Within r2SCAN, a neutral fluorine self-interstitial in Rb2KPdF6 (space group No. 87) (cell size N_atoms = 30) is found to have a largest displacement magnitude among host-lattice atoms of 0.844 angstrom.
Sn2SiGeO6 (space group C2/m) was studied in rev-vdW-DF2, where its maximum zone-centre vibrational frequency of the computational cell equals 694.0 1/cm.